DFT results

SnGe5C2 (R3m, no. 160), +0.75% (0001) biaxial strain by DFT-r2SCAN => strain along the (0001) plane normal -0.237 %
CdCN2 (R-3m, no. 166) by DFT (LDA) => calculated energy gap 2.20 eV
InGa2Sb3 (P63mc, no. 186) by DFT-HSE06 => calculated E_g^dir 0.247 eV
Li4RaSb2 (R-3m, no. 166) by revTPSS => heat of formation -0.79 eV/atom
MgY3O (Pm-3m, no. 221) by LAK => heat of formation -1.32 eV/atom
CaTlSbI4Br2 (C2, no. 5) by DFT-r2SCAN => mean atomic volume 42.7 Å³ per atom
Ti4InGeC2 (P-6m2, no. 187) by AM05 => average DOS within approximately ±0.2 eV of the Fermi level 0.407 states/eV per atom
Sc3In3AlN7 (R3m) by DFT-PBEsol => mean atomic volume 11.4 Å³ per atom
ZrWN2 (P-6) by HISS => calculated energy gap 0.00 eV
perovskite LaYO3 by DFT-r2SCAN => mean atomic volume 15.3 Å³ per atom
La2Rh4NiPdB2 (I4/mmm, no. 139) by MACE-MPA-0 (machine-learned potential) => B_0 145 GPa
MgS (P63mc, no. 186) by TASK => calculated E_g^dir 5.969 eV